Ag2CdZn3Ga2S8 in No. 1; HSE06; theoretical band-gap energy: 2.7 eV
Eu3In2P4 in No. 58; HSE06; theoretical band-gap energy: 0.3 eV [measured: band gap = 0.45 eV (orthorhombic, 298 K)]
FrBaPSe4 in No. 11; r²SCAN+rVV10; theoretical band-gap energy: 1.7 eV
NbFeRuAl in F-43m; HSE06; theoretical band-gap energy: 0.8 eV
Ag2WTe4O12 in C2/c; HSE06; theoretical band-gap energy: 3.9 eV
thallium(I) acetylacetonate (C5H7O2Tl) in No. 45; r²SCAN+rVV10; theoretical band-gap energy: 3.1 eV
Ba3Zn2Ga4 in No. 187; r2SCAN; theoretical band-gap energy: 0.0 eV
Sr2PdRhO6 in C2/m; HSE06; theoretical band-gap energy: 1.0 eV
(NH4)2ReF6 in No. 164; HSE06; theoretical band-gap energy: 4.1 eV
AgCdAlTe3 in Cm; HSE06; theoretical band-gap energy: 1.3 eV
calcium tellurate (CaTeO4) in No. 13; HSE06; theoretical band-gap energy: 3.8 eV
Mo2Pt9Zn in No. 123; r2SCAN; theoretical band-gap energy: 0.0 eV
Ta3S4 in No. 12; HSE06; theoretical band-gap energy: 0.0 eV
Li2RaSe2 in No. 139; HSE06; theoretical band-gap energy: 2.8 eV
K3USn2S6 in C2/m; HSE06; theoretical band-gap energy: 1.7 eV
SrPd3Si2 in No. 191; HSE06; theoretical band-gap energy: 0.0 eV
Zr3N4 in Fd-3m; HSE06; theoretical band-gap energy: 1.6 eV [measured: Zr3N4 (cubic Th3P4 type, I-43d): band gap = 1.6 eV (direct; spectroscopy combined with theory, soft X-ray spectroscopy)]
Mg2ZnIrO6 in No. 146; HSE06; theoretical band-gap energy: 1.9 eV
MnPdIrO6 in No. 163; HSE06; theoretical band-gap energy: 0.0 eV
TiNb2 in C2/m; r2SCAN; theoretical band-gap energy: 0.0 eV
MnSnTe2 in No. 166; HSE06; theoretical band-gap energy: 0.0 eV
CaSc5Bi6 in No. 12; r²SCAN+rVV10; theoretical band-gap energy: 0.0 eV
Cs3Pb2Cl9 in P-3m1; HSE06; theoretical band-gap energy: 0.0 eV
BaPdScTe3 in No. 11; HSE06; theoretical band-gap energy: 0.0 eV
CuBr in P63/mmc; HSE06; theoretical band-gap energy: 2.1 eV [measured: CuBr (γ, F-43m): band gap = 2.91 eV (298 K, direct)]
NaSr2RuO6 in No. 14; HSE06; theoretical band-gap energy: 1.1 eV
K3BiS3 in No. 198; HSE06; theoretical band-gap energy: 3.4 eV
Ca2AgGe in Fm-3m; r2SCAN; theoretical band-gap energy: 0.0 eV
AgScSeS in No. 8; HSE06; theoretical band-gap energy: 1.6 eV
Sr2TaMoO6 in No. 225; HSE06; theoretical band-gap energy: 1.4 eV
BZO (BaZrO3) in No. 74; r2SCAN; theoretical band-gap energy: 3.7 eV [measured: BaZrO3 (cubic perovskite, Pm-3m): band gap = 5.3 eV]
LiCrGe2O6 in P21/c; HSE06; theoretical band-gap energy: 4.6 eV